Simulation summary

Q: What does BLYP+D3 give for delafossite AgInO2 ([11-20]–[0001] shear strain: +1.2%) (remark: doubtful)?
A: The hole eff. mass (directional harmonic avg.) is 1.238 m0.

Task: estimate the PET-OMat-S (machine-learned potential) result for NbRu2Al3 (P4/mmm, No. 123).
Answer: V/N 14.7 Å³ per atom